When alpha-CdP2 (-1% isotropic strain within the (100) plane) is calculated with HSE, the electron effective mass m* is 0.48 m_0.

We ran r²SCAN on Ca5Au4Ga (P4/mmm) (on the lattice of Ca5Au4Mg) (remark: doubtful) and found that its density of electronic states g(E) within roughly 0.2 eV on either side of the Fermi level is 0.672 states/eV per atom.

When TiMn2Fe5 (I4/mmm) is calculated with r2SCAN+rVV10 (remark: doubtful), the magnetic moment is 2.4 μB/atom.

We ran HSE on La4CoBi2 (P2_1/m, No. 11) and found that its heat of formation is -0.7 eV atom⁻¹.

When Hf6Al2PN (C2/m) is calculated with PET-OMat-S (machine-learned potential), the volume per atom is 18 Å^3/atom.

When S (P2_1/c, No. 14) (under 3 GPa) is calculated with HSE06+D3, the theoretical smallest valence-to-conduction band gap at the same k-point is 3.116 eV.

We ran HSE on Zr2CrMnCo2 (Cmcm, No. 63) (-3% isotropic strain within the (100) plane) (remark: doubtful: it relaxed to a cell whose proportions differ from the given one's by over 8%) and found that its density of electronic states g(E) within roughly 0.4 eV on either side of the Fermi level is 0.542 states/eV per atom, its spin polarization near the Fermi level is -12.46 %, its maximum local spin moment is 3.791 Bohr magnetons, its total energy per atom referenced to zero strain is 23.37 meV per atom and its direction-averaged in-plane stress σ_ip (positive for tension) is -7.038 GPa.

We ran rSCAN on RuSi (Fm-3m, No. 225) and found that its density of electronic states g(E) within roughly 0.2 eV on either side of the Fermi level is 0.372 states/eV per atom.

We ran LDA on VFeIrNi (Pmmm, No. 47) (+1% isotropic strain within the (001) plane) (remark: doubtful) and found that its magnetic moment is 0.4 μB/atom.

When MgCdSi2As4 (I-4) is calculated with HSE, the heat of formation is -0.3 eV atom⁻¹.

When Nb2Cr2CN2 (Imm2, No. 44) is calculated with r²SCAN, the heat of formation is -0.6 eV atom⁻¹.

We ran AM05 on LaHfNO2 (Pmma, No. 51) (remark: doubtful: it includes the strain energy of another functional's geometry) and found that its heat of formation is -2.7 eV atom⁻¹.

When Ti3NbCoAl5 (P4mm, No. 99) is calculated with r²SCAN, the heat of formation is -0.5 eV atom⁻¹.

When tetragonal BaTiO3 (P4mm, No. 99) (+1.2% axial strain in the [110] direction) is calculated with GGA-PBEsol, the lowest zone-center optical phonon frequency (negative if imaginary) is -156.9 cm⁻¹, the average high-frequency dielectric constant is 6.361 and the long-wavelength refractive index n_∞ averaged over polarisation directions is 2.522. Measurements on unstrained BaTiO3 (P4mm) find an electronic permittivity of 5.8 (square of refractive index) and a refractive index of 2.365 (at 546 nm).

We ran GGA-PBEsol on ZnS (P6_3mc, No. 186) (+1.2% axial strain in the [11-20] direction) and found that its total energy per atom referenced to zero strain is 0.760 meV per atom and its longitudinal stress in uniaxial tension (+) or compression (−) is 1.114 GPa.

When C9H5F3MoO3 (P1, No. 1) (under 4 GPa) is calculated with optB86b-vdW (remark: doubtful), the reciprocal of the direction-averaged inverse hole effective mass is 5.865 m_0.